{"formula": "indium gallium zinc oxide", "sg": "No. 160", "case": "Si_Ga, ordered model, charge +1", "xc": "r²SCAN", "Si-O bond length (3 nearest O atoms) [Å]": 1.72, "Si–O bond-stretching force constant (3 nearest O neighbours) [eV/Å²]": 11.6, "4th shortest Si–O interatomic distance [Å]": 1.80, "bond-stretching force constant k between Si and its 4th closest O atom [eV/Å²]": 3.8, "5th shortest Si–O interatomic distance [Å]": 1.84, "bond-stretching force constant k between Si and its 5th closest O atom [eV/Å²]": 2.5}
{"formula": "alpha-alumina", "case": "Si_O, charge +4, Si relaxed off the site, like an interstitial beside a vacancy", "xc": "r²SCAN", "interatomic distance from Si to each of its 2 nearest O among the neighbours of Si and of its original site [Å]": 1.63, "Si–O bond-stretching force constant k (2 closest O among the neighbours of Si and of its original site) [eV/Å²]": 25.8, "interatomic distance from Si to each of its 2 nearest Al among the neighbours of Si and of its original site [Å]": 2.74, "Si–Al bond-stretching force constant k (2 closest Al among the neighbours of Si and of its original site) [eV/Å²]": 3.2, "Si···Al contact distance for the 3rd to 4th closest of the Al atoms adjacent to Si or to its site before relaxation [Å]": 2.90, "Si–Al stretching force constant for the 3rd to 4th nearest Al among the neighbors of Si and of its initial site [eV/Å²]": 3.8}